r²SCAN run on K2NaLaAs2 [Ibam] finished: formation enthalpy = -0.89 eV per atom